With HSE06, we obtain for the (Al_Hf–Al_Zr) defect complex in HZO (#7) (polar orthorhombic phase, Hf and Zr in alternate (001) planes, charge -1, spin 1/2, about C1 symmetry, nucleus: Al with 6 O at 1.85 to 1.99 Å, part of the defect, 1.99 Å from the atom with the most spin) (remark: this charge is never the stable one) an e²qQ/h of ²⁷Al of -5.91 MHz, a quadrupole asymmetry parameter of 0.77, a ∫(ρ↑ − ρ↓) dV over the atom's Voronoi cell of -0.008 electrons, an integrated s spin density inside the atomic PAW sphere of -0.003 electrons, a p-projected spin magnetization within the atom's PAW sphere of -0.004 electrons and a d-orbital spin population in the atom's PAW sphere of -0.001 electrons.
Calculations on an ordered monolayer of the phosphonic acid C18H39O3P (R-PO(OH)2 → RPO3H* + H*, R = octadecyl, H* on a surface anion) on adsorbate-free RuO₂(110) (3.4 × 10¹⁴ molecules/cm², 2 per cell) with r2SCAN+rVV10 on rev-vdW-DF2 geometries (remark: not checked against measurements; r2SCAN+rVV10's magnetism here may be an artefact; a proton has passed between the heads, so the equation gives their average form; without spin, though the layer may be magnetic) yield a reaction energy per molecule relative to the uncoated surface and gas-phase molecules (negative = favorable) of -4.72 eV.
Calculations on the point defect Nb_Ga in zinc-blende gallium(III) arsenide (net charge +1, 1 unpaired e⁻, 1E20 defects/cc, free-carrier scattering omitted) with HSE06 (partly with r2SCAN force constants) + T-matrix and Boltzmann transport (remark: the same calculation in r2SCAN missed its lab check on dopants that give free carriers; the defect's scattering is probably a little low; leaves out scattering by the defect's spin or reorientation; from a small supercell, whose images affect the defect strongly) yield a mean phonon relaxation rate due to defect scattering at 0.5 THz of 0.056 ns⁻¹, a mean phonon relaxation rate due to defect scattering at 1 THz of 1.2 ns⁻¹, a mean phonon relaxation rate due to defect scattering at 1.5 THz of 9.6 ns⁻¹, a mean phonon relaxation rate due to defect scattering at 2 THz of 80 ns⁻¹, a mean phonon relaxation rate due to defect scattering at 3 THz of 44 ns⁻¹ and a mean phonon relaxation rate due to defect scattering at 4 THz of 8.3 ns⁻¹.
With HSE06, we obtain for Hf on Si's site next to S on O's site in alpha-quartz SiO2 (P3221) (in its lowest form at each charge) (remark: not checked against measurements) a relaxation volume of the defect with charge 0 of 45.8 Å³, a rate of change of formation energy with (001) in-plane biaxial tensile strain at charge 0 of -175 meV/%, a lowest slope of formation energy vs. tensile strain among defect orientations, uniaxial stress along [100], charge 0 of -121 meV/% and a highest slope of formation energy vs. tensile strain among defect orientations, uniaxial stress along [100], charge 0 of -17 meV/%.
With r2SCAN+rVV10, we obtain for AlN(0001), with three F for every four top Al atoms, after replacing 1.0 N per nm² by 3 F each (1.00 nm² cell) (remark: a rebuilt layer, which a real surface needn't reach; from a provisional projection; the polar slab has an unscreened field) a mean ICOHP prior to modification of the retained back-bonds to F and N neighbours, for surface Al later bound to 1 newly introduced F of -5.12 eV and a mean ICOHP of the unbroken Al–F and Al–N backbonds after surface modification (surface Al bound to 1 of the added F atoms) of -5.48 eV.
Calculations on an ordered monolayer of the carboxylic acid C8H8O2 (R-COOH → RCOO* + ½ H2, R = benzyl) on adsorbate-free RuAl(110) (3.99 × 10¹⁴ molecules/cm², 2 per cell) with BEEF-vdW on rev-vdW-DF2 geometries (remark: this kind of calculation missed its lab check; r2SCAN+rVV10's magnetism here may be an artefact; such changes were mostly too negative) yield a WF shift vs. uncoated substrate of -1.05 eV.
With HSE06 ΔSCF, we obtain for an added Si atom (bonded to 3 N at 1.85 to 1.93 Å; 0.6 Å into the GaN from the interface at the Ga face (0001) of GaN) at a Ga dangling bond (backed by three N) with Si in place of the Ga (charge 0; 0.6 Å into the GaN from the interface at the Ga face (0001) of GaN) in a stack of polar-oriented GaN with SiO₂ overlayers (remark: atoms' shifts narrowly missed their lab check; one small model of the interface; the frozen core made Si's shifts 12% too large in test molecules; includes this model's interface dipole) a Si 2p binding energy shift relative to the average inside the defect-free amorphous SiO₂ of -2.69 eV.
Calculations on H diffusion away from the bulk at the Si-terminated ZrSi₂(021) surface (axes c < a < b, the most weakly bound atom of an adsorbed layer of 9.8 H atoms/nm² (6 per cell), with the others left on the surface, from its most stable site up to 2.58 Å deep to that on the surface, no tunneling) with RPBE + harmonic transition-state theory on rescaled rev-vdW-DF2 geometries and vibrations (remark: not checked against measurements) yield a log₁₀(k/s⁻¹) at 200 °C of 11.1, a log₁₀(k/s⁻¹) at 300 °C of 11.5 and a log₁₀(k/s⁻¹) at 400 °C of 11.7.
With r2SCAN+rVV10 on rev-vdW-DF2 geometries, we obtain for an ordered monolayer of the thiol C6HF5S (R-SH → RS* + H*, R = pentafluorophenyl, H* on a surface anion) on bare monoclinic WO₃(001) substrate (remark: this kind of calculation missed its lab check; at one density or more, protons moved, so the layer isn't quite the equation's product) a grafting density that minimizes the energy per molecule (candidates 1.84 and 3.69) of 3.69 molecules/nm².
With r²SCAN, we obtain for the point defect N_O in theta-aluminum oxide (O site with Al coordination number 4 and average bond distance 1.93 Å, supercell moment 1 μB for charge 0, 0 μB for charge -1, metastable atomic arrangement for charge 0) (remark: such barriers missed their lab check, and real ones can be far lower) a classical barrier to electron trapping by the defect in charge state 0, from configuration-coordinate curves of 1.24 eV.
With HSE06, we obtain for the (Ta_Hf–Zr_Hf) defect complex in ferroelectric orthorhombic hafnia (charge 0, spin 1/2, about C1 symmetry, nucleus: Hf with 7 O at 2.04 to 2.26 Å, 3.38 Å from the atom with the most spin) (remark: hardly checked against measurements for such a metal; the electron may be partly the host's own; the isotropic part lacks core polarization) a Hf-177 isotropic HFCC of 13.1 MHz and a ¹⁷⁷Hf dipolar HFC A_dip (A∥ = A_iso + 2A_dip) of -0.39 MHz.
Calculations on a Ga atom (neighbours O at 1.89, 1.96 and 2.20 Å; H at 1.79 Å; nearest metal Ga at 2.83 Å; 1.79 Å from the defect) with the most spin in its sphere at an O vacancy holding one H (charge 0; as H on metal; the missing O was bonded to 1 In, 1 Ga and 1 Zn; nearest metals In at 2.0 Å, Zn at 2.2 Å, Ga at 2.4 Å, Zn at 3.1 Å and Zn at 3.2 Å) in a-InGaZnO (In:Ga:Zn = 1:1:2) with r²SCAN (remark: not checked against measurements; a learned potential made the glass; it may ionize in a larger cell; this method's Ga and In couplings were 30 to 70% too small in two measured radicals; the isotropic part lacks core polarization; this form is never the stable one in HSE06) yield an a_iso for ⁶⁹Ga of 3445 MHz, a ⁶⁹Ga principal HFCC (smallest in magnitude) of 3390 MHz, an intermediate-magnitude principal component of the gallium-69 hyperfine interaction of 3398 MHz and a ⁶⁹Ga hyperfine tensor eigenvalue of greatest magnitude of 3547 MHz.
Calculations on Zn2SnO4 (P4122) with Hf on 3.12% of the Zn sites (7.7×10²⁰ cm⁻³) (periodic array of neutral dopants, site beside 6 O, at the undoped r2SCAN lattice, no spin-orbit coupling) with r²SCAN (remark: not checked against measurements) yield an electron–dopant coupling strength (RMS matrix element × cell volume, Δk = 0.63 Å⁻¹, 1.11 eV from the CB edge) of 59 eV Å³.
With r2SCAN+rVV10 + transition-state theory with a kT/h prefactor, we obtain for a Ga dangling bond with two As and one O back-bond near the Al₂O₃/cation-terminated In₀.₅Ga₀.₅As(001) interface (0.5 Å into the In0.5Ga0.5As from interface 1, the upper cation-terminated (001) face of In0.5Ga0.5As against Al2O3, total charge 0, reaction: Ga-H + HF → Ga-F + H2) (remark: one path at one site in one model; not checked against measurements) a base-10 logarithm of the zero-point-corrected forward rate in s⁻¹ at 125 °C of 8.8, a base-10 logarithm of the zero-point-corrected forward rate in s⁻¹ at 400 °C of 10.7, a log10 of the backward rate constant in s⁻¹, including ZPE correction, at 125 °C of -0.1 and a log10 of the backward rate constant in s⁻¹, including ZPE correction, at 400 °C of 5.5.
With ωB97M-V/C-PCM//B3LYP-D4, we obtain for the cleavage of the Si–N bond by aqueous H₂F₃⁻ in the Si(CH₃)(NH₂)₂-NHSiH₃ cluster model of SiCN (associative pathway, 3 additional explicit waters, etchant concentration 1 mol/L) (remark: this method missed its lab check; the change with temperature is unreliable; probably overstates the barrier, as another protonated group would leave first; ωB97M-V's Si-N barriers are far below those from measured etch rates) a log10 of the reaction rate per bond in 1/s from the Eyring equation at 80 °C with 1 M etchant of 6.2.
With PBEsol, we obtain for wurtzite ZnO doped with 8.33% Ca on the cation sites (Zn₄₄Ca₄O₄₈ SQS (one configuration), (0001) film strained biaxially by 0%, homogeneous +P to -P or reverse switching through the layered hexagonal structure) (remark: the same calculation in r2SCAN+rVV10 missed its lab check; real films switch at far lower fields) an intrinsic coercive field from the maximum slope of the switching path, forward of 25.9 MV/cm and an Ec,int from the path's maximum slope, backward direction of 25.8 MV/cm.
Calculations on a C atom (in C6MoO5; bonded to O and Mo; C-O 1.15 Å, C-Mo 2.05 Å; one of 4 alike) of reacted Mo(CO)6 (split into C6MoO5 (on Si and Ti) and O (on Si and Ti)) on bare, unpassivated (001) surface of the C54 polymorph of TiSi₂ (adsorbed at a surface density of 0.64 × 10¹⁴ per cm²) with r2SCAN ΔSCF on r2SCAN+rVV10 geometries (remark: not checked against measurements; the thin slab distorts; the surface is metastable, as it has a lower form; other products may be lower) yield a C 1s core-level shift (work function of the adsorbate-free surface added) with respect to C bound to O and Mo in gaseous molybdenum hexacarbonyl of -3.54 eV, an initial-state part of the C 1s shift (relative to C bonded to O and Mo in gaseous hexacarbonylmolybdenum, after adding the adsorbate-free surface's work function) of -1.00 eV and a final-state (screening) part of the C 1s shift (relative to C bonded to O and Mo in gaseous hexacarbonylmolybdenum, after adding the adsorbate-free surface's work function) of -2.54 eV.
Calculations on Ta on Zr's site next to a vacancy of O in monoclinic ZrO2 (P21/c) (charge -1, on the O site with 4 Zr at 2.15 to 2.27 Å, atom: O with 1 Ta at 2.01 Å and 2 Zr at 2.05 to 2.10 Å, 2.0 Å from the defect) with HSE06 ΔSCF on r2SCAN geometries (remark: such values missed their lab check) yield a ΔEB(O 1s) relative to the same site in the perfect lattice of 0.07 eV and an O 1s core-level binding energy shift relative to the average over O sites in the perfect crystal of -0.18 eV.
Calculations on an isolated W atom adsorbed on Rh(111) covered by two pseudomorphic Ir overlayers with r2SCAN+rVV10 (remark: not checked against measurements; the program warned about an electronic state; the slab's magnetism may be an artefact; the added element's arrangement is assumed) yield a lowest hopping diffusion barrier of 0.647 eV.
With r2SCAN+rVV10, we obtain for the reaction Hf-O + H2 → Hf-H + H-O of one molecule with one Hf-O bond in amorphous Hf₂Si₂O₅N₂ network (at one 2.33 Å bond picked as typical, with the attacked Hf bonded to 5 O and 2 N, and the leaving O to 1 Si and 2 Hf at angles of 87° and 108° to the bond, with the molecule beside it, before it reacts) (remark: a learned potential made the glass) a Bader atomic charge Q of the attacked hafnium centre of 2.58 e, a Bader charge on the leaving O atom of -1.49 e, a Bader charge on the attacking H atom of the molecule of 0.06 e and a Bader charge q(H) of the transferred atom of -0.04 e.
With DLPNO-CCSD(T)/CBS//B3LYP-D4 plus ωB97M-V/SMD solvation, we obtain for Si-C bond rupture in the SiF₃-CH₂NH₂ model cluster by F⁻(aq), representing a pristine or plasma-processed low-k film (associative pathway, 3 additional explicit waters, etchant concentration 1 mol/L) (remark: this method missed its lab check; no saddle was found, so a constrained structure stands in for it) a Gibbs free energy of the first transition state (Si-O bond formation and H transfer) relative to the separated reactants at 25 °C of 48.7 kJ/mol.
With HSE06+rVV10 on r2SCAN+rVV10 geometries, we obtain for one In atom on free-standing monolayer 1H-MoS2 with two S vacancies, one in each face and as close as they can be, at 4% biaxial tension (where it lands, in a periodic sheet of 79 atoms) an E_HOMO − E_vac (atom side) of -5.95 eV and a lowest unoccupied level relative to vacuum on the atom side of -4.85 eV.
With RPBE, we obtain for intragranular diffusion of In in bulk Cu (remark: the same calculation in r2SCAN missed its lab check) an energy of substitutional In relative to the lowest-energy In configuration there of 0.00 eV and an energy of the In–vacancy pair on the Cu lattice sites above the In ground-state configuration there of 0.75 eV.
Calculations on a Ga vacancy near the interface of pseudomorphic Al0.25Ga0.75N on GaN(0001) (3.5 Å into the Al0.25Ga0.75N from interface 2, the N face, (000-1), of GaN against Al0.25Ga0.75N, at a site bonded to 4 N, Fermi level at the VBM of GaN, against α-Ga) with r²SCAN (remark: one site in one model; a broken-symmetry spin state; not checked against measurements) yield a formation energy of the +1 charge state of 7.49 eV.